Computed values

Mo atom inserted into amorphous CaMgSi2O6, q = 0 e, averaged over the simulation cells by HSE06 on r²SCAN geometries (remark: not checked against measurements; a learned potential made the glass) → barrier to diffuse 10 Å from its lowest-energy site 3.82 eV
an extra Rh atom in amorphous La2Si2O7, charge 0, mean over cells by r²SCAN+rVV10 on r²SCAN geometries (remark: not checked against measurements; a learned potential made the glass) → barrier to diffuse 10 Å from its lowest-energy site 1.72 eV
Ca atom inserted into amorphous Zn2SiO4, q = +2 e, averaged over the simulation cells by DD-PBE0 on r²SCAN geometries (remark: not checked against measurements; a learned potential made the glass; a lower path may be missing) → barrier to diffuse 10 Å from its lowest-energy site 2.55 eV
Al atom inserted into amorphous Y2Si2O7, q = +3 e, averaged over the simulation cells by PBEsol on r²SCAN geometries (remark: not checked against measurements; a learned potential made the glass; a lower path may be missing) → barrier to diffuse 10 Å from its lowest-energy site 3.19 eV
amorphous silicon oxycarbide with 9% C and without H, containing one interstitial Ag atom, q = 0 e, averaged over the simulation cells by PBEsol on r²SCAN geometries (remark: not checked against measurements; the glass is a bond-switching model; a lower path may be missing) → barrier to diffuse 10 Å from its lowest-energy site 0.73 eV
an extra Ge atom in amorphous SiOCN with 11% H, charge 0, mean over cells by PBEsol on r²SCAN geometries (remark: not checked against measurements; the glass is a bond-switching model; a lower path may be missing) → barrier to diffuse 10 Å from its lowest-energy site 2.54 eV
La atom inserted into amorphous Zr2Al2O7, q = +3 e, averaged over the simulation cells by PBEsol on r²SCAN geometries (remark: not checked against measurements; a learned potential made the glass; a lower path may be missing) → barrier to diffuse 10 Å from its lowest-energy site 5.44 eV
Zn atom inserted into amorphous Ta3N5, q = +2 e, averaged over the simulation cells by PBEsol on r²SCAN geometries (remark: not checked against measurements; a learned potential made the glass; a lower path may be missing) → barrier to diffuse 10 Å from its lowest-energy site 2.47 eV